According to PBEsol+D3(BJ), In8Se5S3 (Cm) (remark: doubtful: it includes the strain energy of another functional's geometry) has an energy of mixing from InS and InSe in the R-3m structure of 2.560 meV/atom.